Computed values

formula & space group & system & method & result \\
\hline
orthorhombic perovskite potassium metaniobate & - & - & HSE06 & calculated largest Eg near the Fermi energy 3.611 eV; calculated energy gap between occupied and unoccupied states 3.611 eV \\
Ge2 Lu1 O7 Y1 & C2 & - & r²SCAN+rVV10 & calculated largest Eg near the Fermi energy 4.476 eV; calculated energy gap between occupied and unoccupied states 4.476 eV \\
half-Heusler TiPtGe & F4̄3m & Mo at the Ge position, 1 in every 8 substituted & DD-r²SCANH & calculated largest Eg near the Fermi energy 0.888 eV; calculated energy gap between occupied and unoccupied states 0.888 eV; net spin magnetisation per cell 2 μ_B; maximum atom-resolved spin moment 1.254 μ_B \\
Bi2 I2 S1 Se1 & - & Cl at the I position (site 2 of 2) in a sheet, 1 in every 12 substituted & HISS & calculated largest Eg near the Fermi energy 2.435 eV; calculated energy gap between occupied and unoccupied states 2.435 eV \\
Ga1 In2 O6 Sc1 & Cm & neutral O self-interstitial, cell size N_atoms = 30 & HSEsol & calculated largest Eg near the Fermi energy 3.591 eV; calculated energy gap between occupied and unoccupied states 3.591 eV \\
ordered Hg₀.₄Zn₀.₆Se₀.₈Te₀.₂ & Cm & - & PBE0 & calculated largest Eg near the Fermi energy 1.343 eV; calculated energy gap between occupied and unoccupied states 1.343 eV \\
LiC₂HO₂ & P1̄ & S at the O position (site 2 of 2), 1 in every 16 substituted & DD-r²SCANH & calculated largest Eg near the Fermi energy 4.996 eV; calculated energy gap between occupied and unoccupied states 4.996 eV \\
Ag4TeO4S & P213 & Cu substituting for Ag (3-fold site), 1 in 16 & DD-r²SCANH & calculated largest Eg near the Fermi energy 1.992 eV; calculated energy gap between occupied and unoccupied states 1.992 eV \\